Calculated properties

According to r2SCAN meta-GGA, Ca2NbN3 [Cmc21] has a spontaneous electric polarisation (P_s) of 52.3 μC/cm2, a barrier height for polarisation switching, upper bound of 40.2 meV per atom, an upper bound on the polar well depth of 40.2 meV per atom, an upper bound on the ideal switching field of 12.3 MV/cm and an excess energy of the non-polar reference phase over the polar crystal of 40.2 meV per atom. At the r2SCAN meta-GGA level, rhombohedral PbTa₄O₁₁ [R32, No. 155] shows a spontaneous electric polarisation (P_s) of 0.0 μC/cm2. According to r2SCAN meta-GGA, rhombohedral ZnO [R3m, No. 160] has a spontaneous electric polarisation (P_s) of 87.2 μC/cm2, a barrier height for polarisation switching, upper bound of 179 meV per atom, an upper bound on the polar well depth of 54.5 meV per atom, an upper bound on the ideal switching field of 131 MV/cm and an excess energy of the non-polar reference phase over the polar crystal of 54.5 meV per atom. At the r2SCAN meta-GGA level, rhombohedral Mg₂CrV₃S₈ [R3̄m, No. 166] shows a spontaneous electric polarisation (P_s) of 0.0 μC/cm2. According to r2SCAN+rVV10, beta-PbO has a spontaneous electric polarisation (P_s) of 0.0 μC/cm2. According to r2SCAN meta-GGA, trigonal ordered Mg₀.₅Zn₀.₅Se₀.₅S₀.₅ [P3m1, No. 156] has a spontaneous electric polarisation (P_s) of 55.2 μC/cm2, a barrier height for polarisation switching, upper bound of 132 meV per atom, an upper bound on the polar well depth of 132 meV per atom, an upper bound on the ideal switching field of 30.9 MV/cm and an excess energy of the non-polar reference phase over the polar crystal of 132 meV per atom. At the r2SCAN meta-GGA level, monoclinic La₂Hf₂O₇ [P2₁, No. 4] shows a spontaneous electric polarisation (P_s) of 3.2 μC/cm2, a barrier height for polarisation switching, upper bound of 6.1 meV per atom, an upper bound on the polar well depth of 3.4 meV per atom, an upper bound on the ideal switching field of 73.6 MV/cm and an excess energy of the non-polar reference phase over the polar crystal of 3.4 meV per atom. According to r2SCAN+U, rhombohedral Ni₂PdTiO₆ [R3, No. 146] has a spontaneous electric polarisation (P_s) of 90.1 μC/cm2, a barrier height for polarisation switching, upper bound of 159 meV per atom, an upper bound on the polar well depth of 56.3 meV per atom, an upper bound on the ideal switching field of 87.2 MV/cm and an excess energy of the non-polar reference phase over the polar crystal of 56.3 meV per atom. According to r2SCAN+U, rhombohedral ordered In₀.₅Ga₀.₅CrO₃ [R3, No. 146] has a spontaneous electric polarisation (P_s) of 84.3 μC/cm2, a barrier height for polarisation switching, upper bound of 102 meV per atom, an upper bound on the polar well depth of 102 meV per atom, an upper bound on the ideal switching field of 28.7 MV/cm and an excess energy of the non-polar reference phase over the polar crystal of 102 meV per atom. According to r2SCAN meta-GGA, orthorhombic Al₂SnO₄ [Ama2, No. 40] has a spontaneous electric polarisation (P_s) of 98.4 μC/cm2, a barrier height for polarisation switching, upper bound of 163 meV per atom, an upper bound on the polar well depth of 132 meV per atom, an upper bound on the ideal switching field of 67.6 MV/cm and an excess energy of the non-polar reference phase over the polar crystal of 132 meV per atom. At the r2SCAN+rVV10 level, Ba2ScGaS5 [Cmc21] shows a spontaneous electric polarisation (P_s) of 31.6 μC/cm2, a barrier height for polarisation switching, upper bound of 175 meV per atom, an upper bound on the polar well depth of 175 meV per atom, an upper bound on the ideal switching field of 86.6 MV/cm and an excess energy of the non-polar reference phase over the polar crystal of 175 meV per atom. At the r2SCAN meta-GGA level, VO2F [Cc] shows a spontaneous electric polarisation (P_s) of 97.0 μC/cm2, a barrier height for polarisation switching, upper bound of 86.4 meV per atom, an upper bound on the polar well depth of 86.4 meV per atom, an upper bound on the ideal switching field of 20.5 MV/cm and an excess energy of the non-polar reference phase over the polar crystal of 86.4 meV per atom. According to r2SCAN+rVV10, monoclinic BaUI₆ [Cc, No. 9] has a spontaneous electric polarisation (P_s) of 5.5 μC/cm2, a barrier height for polarisation switching, upper bound of 9.2 meV per atom, an upper bound on the polar well depth of 9.2 meV per atom, an upper bound on the ideal switching field of 13.6 MV/cm and an excess energy of the non-polar reference phase over the polar crystal of 9.2 meV per atom. According to r2SCAN+rVV10, hexagonal K₆CdTe₄ [P6₃mc, No. 186] has a spontaneous electric polarisation (P_s) of 0.4 μC/cm2, a barrier height for polarisation switching, upper bound of 30.1 meV per atom, an upper bound on the polar well depth of 30.1 meV per atom and an excess energy of the non-polar reference phase over the polar crystal of 30.1 meV per atom. According to r2SCAN meta-GGA, orthorhombic HgBeS₂ [Pna2₁, No. 33] has a spontaneous electric polarisation (P_s) of 66.3 μC/cm2, a barrier height for polarisation switching, upper bound of 168 meV per atom, an upper bound on the polar well depth of 168 meV per atom, an upper bound on the ideal switching field of 30.3 MV/cm and an excess energy of the non-polar reference phase over the polar crystal of 168 meV per atom. At the r2SCAN+rVV10 level, orthorhombic Sr₂ZnSbAs [Cmc2₁, No. 36] shows a spontaneous electric polarisation (P_s) of 31.5 μC/cm2, a barrier height for polarisation switching, upper bound of 59.5 meV per atom, an upper bound on the polar well depth of 46.1 meV per atom, an upper bound on the ideal switching field of 31.8 MV/cm and an excess energy of the non-polar reference phase over the polar crystal of 46.1 meV per atom. At the r2SCAN meta-GGA level, orthorhombic LiB₆C [Amm2, No. 38] shows a spontaneous electric polarisation (P_s) of 8.3 μC/cm2, a barrier height for polarisation switching, upper bound of 13.2 meV per atom, an upper bound on the polar well depth of 13.2 meV per atom, an upper bound on the ideal switching field of 53.5 MV/cm and an excess energy of the non-polar reference phase over the polar crystal of 13.2 meV per atom. According to r2SCAN meta-GGA, rhombohedral Ca₃La₄O₉ [R3, No. 146] has a spontaneous electric polarisation (P_s) of 19.0 μC/cm2, a barrier height for polarisation switching, upper bound of 8.1 meV per atom, an upper bound on the polar well depth of 8.1 meV per atom, an upper bound on the ideal switching field of 6.0 MV/cm and an excess energy of the non-polar reference phase over the polar crystal of 8.1 meV per atom. According to r2SCAN+U, triclinic MgMn₄O₄F₆ [P1, No. 1] has a spontaneous electric polarisation (P_s) of 23.1 μC/cm2. According to r2SCAN meta-GGA, trigonal ordered Mg₀.₁₂₅Zn₀.₈₇₅O [P3m1, No. 156] has a spontaneous electric polarisation (P_s) of 83.7 μC/cm2, a barrier height for polarisation switching, upper bound of 48.5 meV per atom, an upper bound on the polar well depth of 48.5 meV per atom, an upper bound on the ideal switching field of 20.7 MV/cm and an excess energy of the non-polar reference phase over the polar crystal of 48.5 meV per atom. At the r2SCAN meta-GGA level, rhombohedral MgHfO₃ [R3c, No. 161] shows a spontaneous electric polarisation (P_s) of 80.2 μC/cm2, a barrier height for polarisation switching, upper bound of 96.0 meV per atom, an upper bound on the polar well depth of 96.0 meV per atom, an upper bound on the ideal switching field of 26.2 MV/cm and an excess energy of the non-polar reference phase over the polar crystal of 96.0 meV per atom. At the r2SCAN+U level, orthorhombic Ag₂NiScF₇ [Imm2, No. 44] shows a spontaneous electric polarisation (P_s) of 3.3 μC/cm2, a barrier height for polarisation switching, upper bound of 0.3 meV per atom, an upper bound on the polar well depth of 0.3 meV per atom and an excess energy of the non-polar reference phase over the polar crystal of 0.3 meV per atom. According to r2SCAN meta-GGA, orthorhombic LiAlSe₂ [Pna2₁, No. 33] has a spontaneous electric polarisation (P_s) of 55.3 μC/cm2, a barrier height for polarisation switching, upper bound of 129 meV per atom, an upper bound on the polar well depth of 129 meV per atom, an upper bound on the ideal switching field of 46.4 MV/cm and an excess energy of the non-polar reference phase over the polar crystal of 129 meV per atom. At the r2SCAN+rVV10 level, SrCaMgAs2 [Cmc21] shows a spontaneous electric polarisation (P_s) of 17.9 μC/cm2, a barrier height for polarisation switching, upper bound of 55.7 meV per atom, an upper bound on the polar well depth of 55.7 meV per atom, an upper bound on the ideal switching field of 31.6 MV/cm and an excess energy of the non-polar reference phase over the polar crystal of 55.7 meV per atom. At the r2SCAN meta-GGA level, orthorhombic Zn₇P₁₀ [Fdd2, No. 43] shows a spontaneous electric polarisation (P_s) of 23.6 μC/cm2, a barrier height for polarisation switching, upper bound of 22.4 meV per atom, an upper bound on the polar well depth of 22.4 meV per atom, an upper bound on the ideal switching field of 14.9 MV/cm and an excess energy of the non-polar reference phase over the polar crystal of 22.4 meV per atom. According to r2SCAN meta-GGA, Ba2Nb2O7 [Cmc21] has a spontaneous electric polarisation (P_s) of 33.2 μC/cm2, a barrier height for polarisation switching, upper bound of 3.0 meV per atom, an upper bound on the polar well depth of 3.0 meV per atom, an upper bound on the ideal switching field of 1.5 MV/cm and an excess energy of the non-polar reference phase over the polar crystal of 3.0 meV per atom. At the r2SCAN meta-GGA level, AgHgVO4 [C2] shows a spontaneous electric polarisation (P_s) of 3.6 μC/cm2, a barrier height for polarisation switching, upper bound of 24.4 meV per atom, an upper bound on the polar well depth of 24.4 meV per atom and an excess energy of the non-polar reference phase over the polar crystal of 24.4 meV per atom. At the r2SCAN+U level, monoclinic MgV₄O₈ [Pm, No. 6] shows a spontaneous electric polarisation (P_s) of 30.5 μC/cm2 and a barrier height for polarisation switching, upper bound of 39.3 meV per atom. According to r2SCAN meta-GGA, monoclinic Na₂Nb₄O₁₁ [Cc, No. 9] has a spontaneous electric polarisation (P_s) of 18.2 μC/cm2, a barrier height for polarisation switching, upper bound of 1.5 meV per atom, an upper bound on the polar well depth of 1.5 meV per atom, an upper bound on the ideal switching field of 1.7 MV/cm and an excess energy of the non-polar reference phase over the polar crystal of 1.5 meV per atom. According to r2SCAN meta-GGA, monoclinic Ag₃SiF₇ [Cm, No. 8] has a spontaneous electric polarisation (P_s) of 19.6 μC/cm2, a barrier height for polarisation switching, upper bound of 19.2 meV per atom, an upper bound on the polar well depth of 18.2 meV per atom, an upper bound on the ideal switching field of 46.2 MV/cm and an excess energy of the non-polar reference phase over the polar crystal of 18.2 meV per atom. At the r2SCAN+rVV10 level, monoclinic (H₃O)Al(H₅O₂)F₅·2H₂O [Pc, No. 7] shows a spontaneous electric polarisation (P_s) of 3.8 μC/cm2, a barrier height for polarisation switching, upper bound of 0.3 meV per atom, an upper bound on the polar well depth of 0.3 meV per atom and an excess energy of the non-polar reference phase over the polar crystal of 0.3 meV per atom. According to r2SCAN meta-GGA, CaGa4S7 [Pmn21] has a spontaneous electric polarisation (P_s) of 33.5 μC/cm2, a barrier height for polarisation switching, upper bound of 102 meV per atom, an upper bound on the polar well depth of 102 meV per atom, an upper bound on the ideal switching field of 53.5 MV/cm and an excess energy of the non-polar reference phase over the polar crystal of 102 meV per atom.